First-principles data

compound & space group & system & functional & remark & result \\
\hline
orthorhombic Cu-Sn compound Cu$_{3}$Sn(001) slab & Pmmn, no. 59 & D0a, axes ordered b < c < a, Sn/Sn-terminated 19.1 Å slab relaxed in the 1×1 cell, cut between planes 1.51 Å apart, the Cu atom 0.97 Å deep measured from the outermost atom & DFT-r2SCAN & - & outward relaxation relative to the bulk-terminated position 0.03 Å; displacement parallel to the surface from the ideal bulk site 0.01 Å; net Bader charge -0.10 e; closest Cu–Cu separation 2.563 Å \\
cubic wolfram & Im$\bar{3}$m, no. 229 & kink in a ledge lying along [1$\bar{1}$1] on the (110) surface plane, 7-fold coordinated W site (neighbors within 3.28 Å) on vicinal (11 7 $\bar{2}$) with 8.7 Å wide terraces and a kink–kink distance of 7.3 Å, no reconstruction & DFT-PBEsol & - & displacement Δz from the ideal bulk site along the outward normal of the vicinal surface -0.22 Å; average relative bond-length change Δd/d$_{bulk}$ -3.7 %; occupied d-band center relative to the Fermi level -2.17 eV \\
ZnTe & F-43m & (100) surface, 18.3 Å slab, relaxed in the 1×1 cell, cut between atomic planes 1.53 Å apart, with Zn outermost on one side and Te on the other, on the side cut with Te outermost, for the Zn atom 1.47 Å below the outermost atom & DFT-r2SCAN & the clean faces are a reconstruction, which may need heat to form; may depend on the slab's thickness & outward relaxation relative to the bulk-terminated position 0.08 Å; displacement parallel to the surface from the ideal bulk site 0.00 Å; net Bader charge 0.56 e; minimum Zn-Te distance 2.613 Å \\
CaO & Fm-3m & (100) surface, 16.8 Å slab, relaxed in the 1×1 cell, cut between atomic planes 2.40 Å apart, with Ca and O outermost on both sides, for the outermost Ca atom & DFT-r2SCAN & - & outward relaxation relative to the bulk-terminated position -0.03 Å; displacement parallel to the surface from the ideal bulk site 0.00 Å; net Bader charge 1.54 e; minimum Ca-O distance 2.357 Å \\
cubic potassium tantalum oxide(100) slab & Pm$\bar{3}$m, no. 221 & cubic perovskite structure, 16.0 Å slab, relaxed in the 1×1 cell, cut between atomic planes 2.00 Å apart, with K and O outermost on one side and Ta and O on the other, on the side cut with K and O outermost, for the Ta atom 2.00 Å below the outermost atom & DFT-r2SCAN & may depend on the slab's thickness & outward relaxation relative to the bulk-terminated position 0.15 Å; displacement parallel to the surface from the ideal bulk site 0.00 Å; net Bader charge 2.92 e; minimum Ta-O distance 1.831 Å \\
cubic metallic rhodium & Fm$\bar{3}$m, no. 225 & kink in a densely packed, square-faceted step of type A on the (111) facet, 8-fold coordinated Rh site (neighbors within 3.20 Å) on vicinal (659) with 8.8 Å wide terraces and a kink–kink distance of 9.3 Å, no reconstruction & DFT-PBEsol & - & displacement Δz from the ideal bulk site along the outward normal of the vicinal surface -0.10 Å; average relative bond-length change Δd/d$_{bulk}$ -1.2 %; occupied d-band center relative to the Fermi level -2.46 eV \\
cubic platinum & Fm$\bar{3}$m, no. 225 & [11$\bar{2}$]-oriented open step edge on the (111) face, unreconstructed monolayer-high step modeled by a (354) vicinal slab with 11.1 Å terraces, at the Pt site having 8 neighbors within a radius of 3.32 Å & DFT-PBEsol & - & displacement Δz from the ideal bulk site along the outward normal of the vicinal surface -0.13 Å; average relative bond-length change Δd/d$_{bulk}$ -1.3 %; occupied d-band center relative to the Fermi level -2.72 eV \\
hexagonal indium(III) nitride(10$\bar{1}$0) slab & P6$_{3}$mc, no. 186 & N atom 1.02 Å beneath the outermost atom of a 18.4 Å wurtzite slab, cleaved across a 2.05 Å interplanar gap to expose In and N on each face and relaxed with 1×1 periodicity & DFT-r2SCAN & - & outward relaxation relative to the bulk-terminated position 0.00 Å; displacement parallel to the surface from the ideal bulk site 0.02 Å; net Bader charge -1.50 e; minimum N-In distance 2.122 Å \\
Ni & Fm-3m & kink in the B step (close-packed, with a triangular microfacet) on the (111) surface, unreconstructed, from the vicinal (9 11 5) surface with kinks 6.1 Å apart and terraces 7.1 Å wide, mean over the Ni atoms with 9 neighbours within 2.94 Å & DFT-PBEsol & - & displacement Δz from the ideal bulk site along the outward normal of the vicinal surface -0.02 Å; average relative bond-length change Δd/d$_{bulk}$ -0.7 %; occupied d-band center relative to the Fermi level -1.84 eV; local magnetic moment 0.69 μB \\
IrAl3 & P63/mmc & (10-10) surface, Na3As-type structure, 18.5 Å slab, relaxed in the 1×1 cell, a cut that shares one atomic plane's atoms between the two sides, with Al outermost on both sides, for the Ir atom 2.47 Å below the outermost atom & DFT-r2SCAN & - & outward relaxation relative to the bulk-terminated position -0.07 Å; displacement parallel to the surface from the ideal bulk site 0.00 Å; net Bader charge -5.01 e; minimum Ir-Al distance 2.441 Å \\
RuAl & Pm-3m & (311) surface, 16.2 Å slab, relaxed in the 1×1 cell, cut between atomic planes 0.45 Å apart, with Ru outermost on one side and Al on the other, on the side cut with Ru outermost, for the Al atom 0.32 Å below the outermost atom & DFT-r2SCAN & r2SCAN probably overstates the clean faces' magnetism & outward relaxation relative to the bulk-terminated position -0.13 Å; displacement parallel to the surface from the ideal bulk site 0.16 Å; net Bader charge 1.48 e; minimum Al-Ru distance 2.442 Å; local magnetic moment 0.00 μB \\
hexagonal titanium & P6$_{3}$/mmc, no. 194 & [1$\bar{1}$00]-oriented open step edge on the (0001) face, vicinal (1 1 $\bar{2}$ 11), 8.0 Å terraces, step height 1 ML, no reconstruction, avg. of 2 alternating steps, avg. over Ti sites with CN = 9 for r$_{cut}$ = 3.41 Å & DFT-PBEsol & - & displacement Δz from the ideal bulk site along the outward normal of the vicinal surface -0.01 Å; average relative bond-length change Δd/d$_{bulk}$ -0.1 %; occupied d-band center relative to the Fermi level -1.09 eV \\
cubic cobalt metal & Fm$\bar{3}$m, no. 225 & close-packed ledge of type A, with a fourfold microfacet, on (111)-oriented surfaces, unreconstructed monolayer-high step modeled by a (112) vicinal slab with 5.7 Å terraces, at the Co site having 10 neighbors within a radius of 2.94 Å & DFT-PBEsol & - & displacement Δz from the ideal bulk site along the outward normal of the vicinal surface 0.05 Å; average relative bond-length change Δd/d$_{bulk}$ 0.0 %; occupied d-band center relative to the Fermi level -2.15 eV; local magnetic moment 1.70 μB \\
cubic zirconium mononitride(111) slab & Fm$\bar{3}$m, no. 225 & slab thickness 15.9 Å, surface cell 1×1, ions relaxed, plane spacing d = 1.32 Å at the cut, as-cut terminations N and Zr, Zr side, N atom at depth 1.28 Å (outermost atom at 0) & DFT-r2SCAN & r2SCAN probably overstates the clean faces' magnetism & outward relaxation relative to the bulk-terminated position 0.00 Å; displacement parallel to the surface from the ideal bulk site 0.00 Å; net Bader charge -1.99 e; minimum N-Zr distance 2.269 Å; local magnetic moment 0.01 μB \\
Cu3Au & Pm-3m & (100) surface, L12 structure, 18.7 Å slab, relaxed in the 1×1 cell, cut between atomic planes 1.87 Å apart, with Cu outermost on one side and Cu and Au on the other, on the side cut with Cu outermost, for the Au atom 1.80 Å below the outermost atom & DFT-r2SCAN & - & outward relaxation relative to the bulk-terminated position 0.01 Å; displacement parallel to the surface from the ideal bulk site 0.00 Å; net Bader charge -0.55 e; minimum Au-Cu distance 2.594 Å \\
hexagonal aluminium nitride(0001) slab & P6$_{3}$mc, no. 186 & wurtzite structure, 19.9 Å slab, relaxed in the 1×1 cell, cut between atomic planes 1.90 Å apart, with Al outermost on one side and N on the other, on the side cut with N outermost, for the N atom 2.33 Å below the outermost atom & DFT-r2SCAN & may depend on the slab's thickness & outward relaxation relative to the bulk-terminated position -0.05 Å; displacement parallel to the surface from the ideal bulk site 0.00 Å; net Bader charge -2.37 e; minimum N-Al distance 1.872 Å; local magnetic moment 0.07 μB \\